Computed values

| Compound | Symmetry | System | Functional | Remark | Result |
|---|---|---|---|---|---|
| HfNi<sub>4</sub>Ga<sub>3</sub> | P4/mmm, #123 | - | DFT-r2SCAN | - | unscreened plasma energy of free electrons 5.12 eV; least unscreened plasma energy over polarisations 5.01 eV; lowest plasmon 16.83 eV; sunlight absorbed by an opaque piece 45 %; daylight through a 10 nm film 27 %; width of hyperbolic range 0.00 eV |
| CuV<sub>6</sub>O<sub>15</sub> | P1, #1 | - | r²SCAN+U | - | energy of formation -2.20 eV per atom |
| La<sub>2</sub>RuIr<sub>3</sub>Si<sub>4</sub> | P-4m2, #115 | - | DFT-r2SCAN | - | unscreened plasma energy of free electrons 3.60 eV; least unscreened plasma energy over polarisations 3.05 eV; lowest plasmon 16.26 eV; sunlight absorbed by an opaque piece 50 %; daylight through a 10 nm film 32 %; width of hyperbolic range 0.00 eV |
| Ti2Ni3Ir3 | Pmmm | 193Ir Mössbauer spectrum | DFT-r2SCAN | - | mean isomer shift against Ir metal 1.08 mm/s |
| RuRh<sub>2</sub> | C2/m, #12 | - | DFT-HSE06 | - | computed band gap 0.00 eV |
| Dy6IrO12 | R-3 | - | DFT-HSE06 | 4f levels left out | computed band gap 2.10 eV |
| Na<sub>2</sub>MoCl<sub>6</sub> | R-3, #148 | - | r²SCAN+U+rVV10 shifted to the HSE06 gap | - | refractive index at 589 nm (across c) 1.98; refractive index at 589 nm (along c) 2.05 |
| BaIr2F12 | P-1 | - | r²SCAN+rVV10 | - | bulk over shear modulus 1.75; longitudinal sound speed 2.85 km/s; transverse sound speed 1.62 km/s; mean sound speed 1.80 km/s; Debye temperature 225 K; minimum lattice thermal conductivity 0.60 W/(m K) |